Calculated properties

BaNbSbO6 (space group P-31c), at 300 K by r2SCAN => cubic forces at classical thermal displacements percent of harmonic 14, four phonon percent of heat carrying phonons scattering 8, tunnelling percent of conductivity 8
monazite-type LaAsO4 by r2SCAN => highest phonon frequency 914 cm-1, highest longitudinal phonon frequency at gamma 911 cm-1, mean phonon frequency 371 cm-1, Debye temperature of the mean phonon frequency 712 K, widest phonon gap 265 cm-1, zero point energy 69.0 meV/atom